DFT results

Task: estimate the PW6B95-D3(BJ)//ωB97X-D3(BJ) result for the bimolecular gas-phase exchange RhCl(CO)2 + AlH(CH3)2 → RhH(CO)2 + Al(CH3)2Cl (remark: not checked against measurements).
Answer: transition-state enthalpy at 298 K (relative to the separated reactants, singlet path, step 2 of 2) -197.5 kJ/mol

Q: What does ωB97M-V//PBE0-D3(BJ) give for the gas-phase reaction [AlCl2(NEtMe)]2 → 2 AlCl2(NEtMe) (remark: not checked against measurements)?
A: The dissociation enthalpy at 298 K is 282.8 kJ/mol, the Gibbs energy of reaction at 298 K and 1 bar is 211 kJ/mol, the Gibbs energy of reaction at 500 K and 1 bar is 163 kJ/mol and the Gibbs energy of reaction at 700 K and 1 bar is 117 kJ/mol.

Task: estimate the r2SCAN+rVV10 result for an N atom (in C8H25N4Sn; bonded to 2 C and Sn, and to Ga of the surface) of reacted Sn(NMe2)4 (turned into C8H25N4Sn (with H from the slab, on Ga and O)) on amorphous InGaZnO4 with 6.9 OH per nm² (coverage 0.86 per nm²) (remark: one small patch, and a learned potential made the glass; the surface is metastable, as it has a lower form; other products may be lower).
Answer: shortest bond length N-C 1.47 Å, longest bond length N-C 1.48 Å, bond length N-Sn 2.20 Å, bond length N-Ga (to the surface) 2.01 Å and height above the adsorbate-free surface's top heavy atom 1.2 Å

Task: estimate the RPBE + harmonic transition-state theory on rescaled r2SCAN geometries and vibrations result for migration of the nitrogen interstitial in nickel monosilicide (Pnma) (along [100], the fastest diffusion direction, p(NH3) = p(H2) = 1 bar, assuming a dilute solution and no compound formation) (remark: not checked against measurements; one hop wasn't confirmed by a DFT saddle, so a barrier may be higher; reaching this path from the most stable site may cost more).
Answer: log10 of the permeability in atoms/(m s) (100 °C) -23.7, log10 of the permeability in atoms/(m s) (400 °C) -2.9 and log10 of the permeability in atoms/(m s) (800 °C) 6.9

Q: What does r2SCAN-D4//PBE0-D3(BJ) give for the gas-phase reaction AlMe2(Me-amd) → AlMe2 + Me-amd (Me-amd: N,N'-dimethylacetamidinato) (remark: not checked against measurements)?
A: The bond dissociation enthalpy at 298 K is 473.3 kJ/mol.

Task: estimate the LC-ωPBE-D3(BJ)/SMD//B3LYP-D4 with no outer waters and a literature proton hydration energy result for the dissociation step [Ru(HO2)2(H2O)4]⁺ = [Ru(HO2)2(OH)(H2O)3] + H⁺ (aqueous) (ligand, in any protonation state: peroxide) (remark: the same calculation in ωB97M-V/SMD missed its lab check; the method's mean absolute error on like measurements is 4.1 log units).
Answer: pKa at 25 °C 9.5

Task: estimate the r2SCAN+rVV10 result for polar Pca2₁ Hf0.5Zr0.5O2 with cation-site fractions of 3.12% Gd and 3.12% Ta (stress-free, Hf15Zr15GdTaO64 SQS supercell, one configuration).
Answer: effective coordination number of Ta 6.6, mean bond length of Ta 2.046 Å, effective coordination number of O 3.4 and mean bond length of O 2.136 Å

Task: estimate the B2GP-PLYP-D3(BJ)//ωB97X-D3(BJ) result for the gas-phase dissociation Co(CO)2(NO)(CNMe) → Co(CO)2(CNMe) + NO (CNMe: methyl isocyanide) (remark: not checked against measurements; spin-contaminated).
Answer: bond dissociation energy at 0 K 1.94 eV

Task: estimate the r2SCAN ΔSCF result for a defect pair of the hydrogen interstitial and the oxygen interstitial in zinc blende SiGe (an ordered alloy, charge -1, atom: O with 1 Si at 1.64 Å and 1 Ge at 1.83 Å, part of the defect) (remark: such values missed their lab check; one k-point can split like atoms by about 0.3 eV).
Answer: core-level O 1s binding-energy shift (relative to interstitial O at charge 0) -0.50 eV, initial-state part of the O 1s shift (relative to interstitial O at charge 0) -0.32 eV and final-state (screening) part of the O 1s shift (relative to interstitial O at charge 0) -0.18 eV

Task: estimate the rev-vdW-DF2 result for one Ge-for-Al substitution 4.0 Å deep in Al3Ti(110) with Al termination (remark: this method missed its lab check on pure metals).
Answer: substitution energy (Ge taken from solid Ge, Al returned to solid Al) -0.22 eV

Task: estimate the HSE06 on r2SCAN+rVV10 geometries result for polar orthorhombic (Pca21) HfO2 with Al on 3.12% of the cation sites and Nb on 3.12% of the cation sites (stress-free, one quasi-random Hf30AlNbO64 cell) (remark: not checked against measurements).
Answer: calculated band gap (counting any defect levels) 4.6 eV

Task: estimate the r2SCAN + transition-state theory with r2SCAN vibrations result for Si vacancy in ZrSi2 (Cmcm) (remark: this method missed its lab check on diffusion in compounds).
Answer: log10 of the defect's own diffusion coefficient in cm²/s at 300 °C (along a) -13.3

Task: estimate the r2SCAN+rVV10//rev-vdW-DF2 result for the surface reaction SiF2CH3_ads → CH3_ads + SiF2_ads on tetragonal MoSi2(112), Si termination (remark: not checked against measurements).
Answer: reaction energy (each species adsorbed separately) -0.14 eV

Q: What does r2SCAN on HSE06 geometries give for carbon at the oxygen position in monoclinic hafnium dioxide (charge -1, spin 1/2, on the O site with 4 Hf at a mean 2.20 Å, about C1 symmetry, nucleus: Hf with 6 O at 2.08 to 2.24 Å and 1 C at 2.20 Å, 2.2 Å from the atom with the most spin) (remark: this charge is never the stable one)?
A: The net spin on the atom (in its Voronoi cell) is -0.003 electrons.

Q: What does PBE0-D3(BJ)//ωB97X-D3(BJ) give for the reactant complex of the gas-phase ligand exchange Ni(CH2CHCH2)Cp + Zn(C2H5)2 → Ni(C2H5)Cp + Zn(CH2CHCH2)(C2H5) (singlet state) (remark: not checked against measurements)?
A: The enthalpy at 298 K relative to the separated reactants is -20.6 kJ/mol.

Q: What does r2SCAN on HSE06 geometries give for Al on Si's site next to B on Si's site in α-quartz SiO2 (P3221) (charge -1, spin 1/2, about C1 symmetry, nucleus: O with 1 Si at 1.57 Å and 1 Al at 1.70 Å, 2.84 Å from the atom with the most spin) (remark: HSE06, which gave the structure, may spread the hole too far; in a test radical the isotropic part was over 25% off the all-electron value)?
A: The isotropic ¹⁷O hyperfine coupling a is -3.24 MHz and the axial ¹⁷O hyperfine coupling b (A∥ = a + 2b) is -6.79 MHz.